Ga11Cd12Ag12GdTe36(110) surface in Cm
functional: r2SCAN+rVV10
specific surface energy: 0.5 J/m2

Sn5Nb3Cs(0001) surface in P6/mmm
functional: DFT (r2SCAN)
vacuum work function: 2.8 eV

CuNO3 in R-3c, (11-20) surface
functional: DFT (r2SCAN)
specific surface energy: 0.4 J/m2

SnCrFeNiO6 in R3
functional: r2SCANh
atomic volume: 10 Å³ per atom

Ra3Pb6Te2Se7 in P-31m
functional: DD-r2SCANH with spin-orbit coupling
calculated band gap Eg: 1.2 eV

Ba7Sr6HgO28 in P-1, gap: HSE06, wavelength: 589, thickness: 500
functional: an independent-particle absorption spectrum (r2SCAN, shifted to HSE06's gap)
calculated optical absorption edge minus bandgap: 0.05 eV
n(589 nm): 1.86
birefringence (λ = 589 nm): 0.165

CaAs2O6 in P-31m
functional: r2SCAN+rVV10
splitting between the lowest and next conduction bands at the conduction band minimum: 1.70 eV
smallest separation ΔE_min to the next band for near-edge hole states: 0.02 eV
lowest hole effective mass in any crystal direction: 3.51 m₀
maximum eigenvalue of the hole effective-mass tensor: 8.12 m₀
splitting between the spin-up and spin-down valence band maxima: 0.00 eV
VB1–VB2 splitting at the VBM: 0.22 eV

Co2Fe7(01-12) surface in P-3m1
functional: DFT (r2SCAN)
specific surface energy: 2.7 J/m2

GaAl5O9 in C2/m
functional: DFT (r2SCAN)
E_form: -3.1 eV/atom

BaPt5 in P6/mmm, (20-21) surface
functional: DFT (r2SCAN)
vacuum work function: 4.0 eV

C2O7S(001) surface in C2
functional: r2SCAN+rVV10
E_vac − E_VBM: 7.9 eV

Ir3Te2Se6 in R-3
functional: DFT (r2SCAN)
G-modulus: 57 GPa
tensile modulus: 140 GPa

Be2ZnS3 in Imm2
functional: r2SCAN+rVV10
E_form: -1.1 eV/atom

GeSi3As in P-3m1
functional: r2SCAN+D4
energy per unit area required to peel a layer from the bulk: 34.7 meV/Å²
exfoliation energy excluding the vdW contribution: 22.2 meV/Å²

Ni2As2O7 (nickel pyroarsenate) in P-3
functional: hybrid DFT (HSE06)
calculated band gap Eg: 2.7 eV

SnIn3Te3I2 in P3m1, H_{i}
functional: r2SCAN+rVV10, against HSE06's band edges
formation energy of interstitial H⁺ with the Fermi level at the valence band maximum: 1.44 eV

Cs6Pb5InBr18 in P1
functional: r2SCAN+rVV10
E_form: -1.4 eV/atom

Cu2GaAlO4 in R-3m
functional: DFT (r2SCAN)
G-modulus: 76 GPa
tensile modulus: 200 GPa

Ti21ZnLi2Se42I in R3, scheme: MBD-FI, parts: layers
functional: HSE06+MBD-FI (on r2SCAN+rVV10's structures)
remark: unreliable with an alkali metal
interlayer binding energy (HSE06+MBD-FI): 6.0 meV/Å²

δ-Sb2Te
functional: r2SCAN+D4
mean surface energy of the equilibrium morphology: 0.30 J/m2
relative area of the most exposed facet family in the Wulff construction: 50 %
flatness of the equilibrium crystal shape: 2.33
particle elongation (Gibbs–Wulff construction): 1
sphericity of the Wulff shape: 0.79
E_f of a 5 nm nanoparticle: 0.027 eV/atom

VTiZr2N4 in R-3m
functional: DFT (r2SCAN)
incompressibility: 246 GPa

ZrBa4As4 in P4_2/nmc
functional: G0W0 with spin-orbit coupling
calculated band gap Eg: 1.6 eV

V4Al11O24 in R3
functional: hybrid DFT (HSE06)
E_form: -2.9 eV/atom

Y2Ni3Si6 in P-3m1, dilute Ga solute
functional: DFT (r2SCAN)
Ga solution enthalpy: -0.25 eV
gallium solution energy E_sol at saturation: -0.05 eV
relaxation volume of the Ga solute: 2.9 Å^3
ΔH_sol(saturation) − ΔH_sol(elemental reference): 0.20 eV

TaMoC in P-3m1
functional: DFT (PBEsol)
G-modulus: 152 GPa
tensile modulus: 387 GPa

BaCa7Te8F48 in I4mm, (100) surface
functional: DFT (r2SCAN)
specific surface energy: 1.1 J/m2

Zr3CsN4 in R-3m
functional: DFT (r2SCAN)
net magnetic moment μ: 0.0 μB per atom

BiAsO4 in I41/a
functional: DFT (r2SCAN)
ε_elec from r2SCAN: 4.97

In7ScO12 in R-3, gap: HSE06, wavelength: 589, thickness: 500
functional: r2SCAN with independent particles and HSE06's gap, at 589 nm
refractive index at 589 nm (for photon energies below the direct gap): 2.07
optical birefringence at λ = 589 nm (provided ħω is below the direct bandgap): 0.049

In7CdAg8Te8S7I in P1
functional: HSEsol
crystal density: 5.69 g/cm^3
decomposition energy (negative if stable): 55 meV per atom

AuNb2TaC2S in R3m
functional: DFT (r2SCAN)
incompressibility: 194 GPa

HfRe3N6 in P63/mcm
functional: DFT (r2SCAN)
E_form: -0.6 eV/atom